When (0001) cleavage of Bi$_{2}$Te$_{3}$ (bismuth telluride) (space group R$\bar{3}$m) (tetradymite structure, cleavage between planes spaced 2.97 Å, Te termination on each face) is calculated with r2SCAN+rVV10 (remark: on a k-mesh that may miss the band edges), the calculated energy gap E$_{g}$ with the separation across the cleavage plane rigidly increased by 0.15 Å is 0.72 eV, the calculated energy gap E$_{g}$ with the separation across the cleavage plane rigidly increased by 0.3 Å is 0.76 eV, the calculated energy gap E$_{g}$ with the separation across the cleavage plane rigidly increased by 0.45 Å is 0.78 eV, the calculated energy gap E$_{g}$ with the separation across the cleavage plane rigidly increased by 0.6 Å is 0.79 eV, the calculated energy gap E$_{g}$ with the separation across the cleavage plane rigidly increased by 0.8 Å is 0.80 eV and the calculated energy gap E$_{g}$ with the separation across the cleavage plane rigidly increased by 0.88 Å is 0.81 eV. When Si$_{2}$N$_{2}$O (disilicon dinitride oxide) (space group Cmc2$_{1}$) (sinoite structure, axes c < b < a, shear on (001) along [010], other stresses relaxed) is calculated with HSE06 on r2SCAN geometries (remark: on a coarse k-mesh that may miss the band edges), the bandgap at the r2SCAN peak stress is 4.43 eV.